intermediate minimum on the potential energy surface for the gas-phase ligand exchange InH(CH3)2 + BH3 → InH2(CH3) + BH2CH3, singlet state, after bond formation but before bond cleavage | ωB97X-D3(BJ) | r(In–C) of the scissile bond: 2.51 Å | indium-carbon bond order from Mayer analysis for the bond that the reaction breaks: 0.25 | r(B–H) of the scissile bond: 1.32 Å | boron-hydrogen bond order from Mayer analysis for the bond that the reaction breaks: 0.56 | In-H bond distance (bond that forms during the reaction): 1.90 Å | Mayer bond order of the In–H bond formed in the reaction: 0.38
hydrogen-passivated germanium (001) surface with 2×1 periodicity, reaction GaCH3(g) + H* → GaH(CH3)* (insertion in a surface bond) at a surface Ge atom, in-plane supercell area 2.56 nm² | transition-state theory on r²SCAN+rVV10 (remark: not checked against measurements; a lower path may exist) | log10 r (r in s⁻¹ per free site), from the gas phase at 1 Torr and 300 °C: 2.3 | log10 r (r in s⁻¹ per free site), from the gas phase at 1 Torr and 400 °C: 2.4 | log10 r (r in s⁻¹ per free site), from the gas phase at 1 Torr and 500 °C: 2.4 | log₁₀ of the first-order rate constant for reaction from the adsorbed state, in s⁻¹, at 300 °C: 7.4 | log₁₀ of the first-order rate constant for reaction from the adsorbed state, in s⁻¹, at 400 °C: 8.1 | log₁₀ of the first-order rate constant for reaction from the adsorbed state, in s⁻¹, at 500 °C: 8.6
Ni in Fm-3m, in shear on (111) along [1-10], other stresses relaxed | PBEsol | normal strain ε_n across the shear plane at γ = 15.8%: 1.5 % | normal strain ε_n across the shear plane at γ = 17.5%: 1.7 %
a-Ga-Zn-O (cation ratio Ga:Zn = 1:1), O atom (bonded to 2 Ga and 1 Zn; to 2 Ga and 2 Zn without the defect; 2.81 Å from the defect) at an O vacancy holding one H (charge +1; as H on metal; the missing O was bonded to 1 Ga and 2 Zn; nearest metals Zn at 1.7 Å, Zn at 2.0 Å, Ga at 2.9 Å, Ga at 3.0 Å and Ga at 3.4 Å) | HSE06 on r²SCAN geometries (remark: such values missed their lab check; a learned potential made the glass) | ¹⁷O quadrupole coupling constant (C_Q): -6.27 MHz